{"compound": "Ti4AlSiC2", "space_group": "P-6m2, hexagonal", "method": "r2SCAN", "mean atomic volume [Å^3/atom]": 13.4}
{"compound": "Cu2ZnSiTe4", "space_group": "Fmm2, orthorhombic", "method": "PBEsol", "mean atomic volume [Å^3/atom]": 26.0}